DFT results

Q: What does r²SCAN on r²SCAN+rVV10 geometries give for a surface Hf atom (bonded to 6 O and H; 1.2 Å below the adsorbate-free surface's top heavy atom) beside intact adsorbed SiH4 on clean (001) face of HfO2 in the monoclinic phase (surface coverage 0.95 nm⁻²) (remark: the surface is metastable, as it has a lower form; at best metastable, as a reacted form is lower; a bond of the surface opens)?
A: The Bader charge of Hf (ground state) is 2.60 e and the Bader charge of Hf (with the core hole, counting its charge) is 2.72 e.